According to r2SCAN meta-GGA, Nb3As [P42/n] has a mass per unit volume of 8.46 g/cm3, an energy relative to competing phases of -29 meV/atom, a cohesive energy E_c of 6.05 eV/atom and a DOS(E_F) of 0.60 per eV per atom.

According to r2SCAN meta-GGA, Ba3Os5O15 [P4/mbm] has a mass per unit volume of 8.93 g/cm3, an energy relative to competing phases of 60 meV/atom, a cohesive energy E_c of 5.61 eV/atom and a DOS(E_F) of 0.19 per eV per atom.